DFT results

crystal  symmetry  system  theory  calculated band gap [eV]
Ca3NiIn3Ge2  P-62m  -  HSE06  0.00
triclinic BiTi4Hf2Sb  #2  -  vdW-DF  0.00
(010)-oriented orthorhombic NiPS surface  #29  d_slab = 11.0 Å  BEEF-vdW  0.00
(001)-oriented tetragonal Rh3Ti2 surface  #139  d_slab = 22.4 Å  LDA  0.00
(001)-oriented monoclinic ZrF4 surface  #14  d_slab = 15.3 Å  WC  4.80
(11-20)-oriented hexagonal CuBaSi surface  #187  d_slab = 12.3 Å  LDA  0.00
(001)-oriented orthorhombic NbTaGe surface  #62  d_slab = 12.7 Å  BEEF-vdW  0.00
(100)-oriented monoclinic AuKBr3 surface  #12  d_slab = 10.8 Å  HISS  1.45